When tetragonal BaCuTeF in P4/nmm is calculated with DFT (r2SCAN), the cohesive energy is 4.40 eV per atom.